Simulation summary

formula  case  functional  remark  result
W (110), bare  reaction MoOCl4 → MoOCl3* + Cl* at a full inhibitor layer of butanethiol (bound by BuSH → C4H9* + S* + ½ H2; 2.7 per nm²), supercell area of 1.48 nm²  r²SCAN+rVV10  an unconfirmed saddle; the inhibitors move aside, over an unknown barrier  interatomic distance between the reacting molybdenum and chlorine atoms at the transition state 2.43 Å; interatomic distance between the reacting molybdenum and tungsten atoms at the transition state 3.69 Å; interatomic distance between the reacting chlorine and tungsten atoms at the transition state 2.59 Å
Ru (0001), bare  reaction MoCl5 → MoCl4* + Cl* at a full inhibitor layer of (dimethylamino)trimethylsilane (bound by SiMe3(NMe2) → SiC5H14N* + ½ H2; 1.9 per nm²), supercell area of 1.57 nm²  r²SCAN+rVV10  the inhibitors move aside, over an unknown barrier  interatomic distance between the reacting molybdenum and chlorine atoms at the transition state 3.04 Å; interatomic distance between the reacting chlorine and ruthenium atoms at the transition state 2.49 Å
Pt (111), bare  reaction MoO2Cl2 → MoO2Cl* + Cl* at a full inhibitor layer of 3-hexyne (bound by hexyne → C6H9* + ½ H2; 3.0 per nm²), supercell area of 1.67 nm²  r²SCAN+rVV10  an unconfirmed saddle  interatomic distance between the reacting molybdenum and chlorine atoms at the transition state 3.42 Å; interatomic distance between the reacting molybdenum and platinum atoms at the transition state 3.19 Å; interatomic distance between the reacting chlorine and platinum atoms at the transition state 2.68 Å